Computed values

Crystal  Symmetry  System  Theory  Remark  Smallest ħω of the three localized N modes in a rigid host lattice [meV]  N LVM energy (middle of 3 modes, fixed host) [meV]  Energy of the highest of the three local vibrational modes of N in a frozen host lattice [meV]
RuO2  P42/mnm  N trapped at a vacancy of O, N next to 3 Ru  r2SCAN  run without spin, though r2SCAN would give the crystal moments  50  54  94
Ni₂Al₃  P3̄m1, #164  Nᵢ, most stable site, N next to 4 Al, host Ni displaced off the lattice sites  r2SCAN  -  34  65  81
cobalt monosilicide  P2₁3, #198  Nᵢ, most stable site, N next to 2 Si and 3 Co  r2SCAN  -  51  85  115